{"compound": "hexagonal CsSrBi", "space_group": "P6̄2m", "method": "r2SCAN+rVV10", "energy of formation [eV per atom]": -0.77}
{"compound": "hexagonal Li₃Lu", "space_group": "P6₃/mmc", "method": "DFT-r2SCAN", "energy of formation [eV per atom]": 0.23}
{"compound": "tetragonal ScZn₂Si₂", "space_group": "I4/mmm", "system": "no spin", "method": "DFT-r2SCAN", "energy of formation [eV per atom]": -0.22}
{"compound": "trigonal Ba₃Bi₂", "space_group": "P3̄m1", "method": "DFT-r2SCAN", "energy of formation [eV per atom]": -1.16}
{"compound": "hexagonal NdMnIr₃B", "space_group": "P6/mmm", "method": "DFT-r2SCAN", "energy of formation [eV per atom]": -0.68}
{"compound": "orthorhombic Re₂Ni₂Ir", "space_group": "Cmcm", "method": "DFT-r2SCAN", "energy of formation [eV per atom]": -0.09}
{"compound": "rhombohedral Zr₂PTe₂", "space_group": "R3̄m", "method": "r2SCAN+rVV10", "energy of formation [eV per atom]": -1.29}
{"compound": "cubic Dy₂SiTe", "space_group": "Fd3̄m", "method": "DFT-r2SCAN", "energy of formation [eV per atom]": -1.29}
{"compound": "hexagonal U₃MnSb₅", "space_group": "P6₃/mcm", "method": "DFT-PBE", "energy of formation [eV per atom]": -0.25}
{"compound": "hexagonal BaIn₂O₂S₂", "space_group": "P6̄m2", "method": "DFT-r2SCAN", "energy of formation [eV per atom]": -1.59}
{"compound": "cubic LiBrF₆", "space_group": "Fm3̄m", "method": "DFT-r2SCAN", "energy of formation [eV per atom]": -1.48}
{"compound": "tetragonal LiSrScAs₂", "space_group": "I4̄m2", "method": "DFT-r2SCAN", "energy of formation [eV per atom]": -1.24}
{"compound": "trigonal Li₃Sc₃Ni₂Sn₃", "space_group": "P3m1", "method": "DFT-r2SCAN", "energy of formation [eV per atom]": -0.55}
{"compound": "monoclinic SrEu(SO₃)₂", "space_group": "Pm", "method": "DFT-r2SCAN", "energy of formation [eV per atom]": -2.32}
{"compound": "ThSnPo", "space_group": "P4/nmm", "method": "r2SCAN+rVV10", "energy of formation [eV per atom]": -0.95}
{"compound": "tetragonal Tl₂IBr", "space_group": "I4₁/amd", "method": "DFT-r2SCAN", "energy of formation [eV per atom]": -0.85}
{"compound": "orthorhombic CoO₂H (cobalt(III) oxyhydroxide)", "space_group": "Pnnm", "method": "DFT-PBE", "energy of formation [eV per atom]": -1.01}
{"compound": "monoclinic NaTl₂FeO₆", "space_group": "P2₁/c", "method": "r2SCAN+U", "energy of formation [eV per atom]": -1.06}
{"compound": "RbAg3S2", "space_group": "P-3m1", "method": "r2SCAN+rVV10", "energy of formation [eV per atom]": -0.46}
{"compound": "cubic TmAg₂Tl", "space_group": "Fm3̄m", "method": "DFT-r2SCAN", "energy of formation [eV per atom]": -0.23}
{"compound": "hexagonal NpNi₅", "space_group": "P6/mmm", "method": "DFT-r2SCAN", "energy of formation [eV per atom]": -0.22}
{"compound": "rhombohedral Cd₂Ni₃F₁₅", "space_group": "R3", "method": "r2SCAN+U", "energy of formation [eV per atom]": -1.88}
{"compound": "orthorhombic NaLiMoO₄", "space_group": "Imma", "method": "DFT-r2SCAN", "energy of formation [eV per atom]": -2.27}
{"compound": "Tb3HO4", "space_group": "P-6m2", "method": "DFT-r2SCAN", "energy of formation [eV per atom]": -3.26}
{"compound": "trigonal V₂MoO₈", "space_group": "P3̄m1", "method": "r2SCAN+rVV10", "energy of formation [eV per atom]": -2.27}
{"compound": "YZnB4", "space_group": "Cmmm", "method": "DFT-PBE", "energy of formation [eV per atom]": -0.34}
{"compound": "hexagonal Tm₄BeS₇", "space_group": "P6₃", "method": "DFT-HSE06", "energy of formation [eV per atom]": -2.05}
{"compound": "rhombohedral BiMnTe₂I", "space_group": "R3m", "method": "r2SCAN+rVV10", "energy of formation [eV per atom]": -0.47}
{"compound": "orthorhombic K₂NiP₂", "space_group": "Cmcm", "method": "DFT-r2SCAN", "energy of formation [eV per atom]": -0.35}
{"compound": "LiRhP", "space_group": "F-43m", "method": "DFT-PBE", "energy of formation [eV per atom]": -0.62}
{"compound": "TmIrH2", "space_group": "P4/mmm", "method": "DFT-r2SCAN", "energy of formation [eV per atom]": -0.63}
{"compound": "orthorhombic LiBiO₃ (lithium bismuthate)", "space_group": "Pccn", "method": "r2SCANh", "energy of formation [eV per atom]": -1.31}